- trigonal RbCrTeO₆ (P312): DFT-HSE06 net magnetic moment μ 0.11 Bohr magnetons per atom
- USn (Pm-3m): DFT-PBEsol net magnetic moment μ 1.59 Bohr magnetons per atom
- LaNiO2 (P4/mmm), at 5 GPa: LAK net magnetic moment μ 0.24 Bohr magnetons per atom
- orthorhombic Mn₂HfWO₈ (Cmmm): DFT-HSE06 net magnetic moment μ 0.67 Bohr magnetons per atom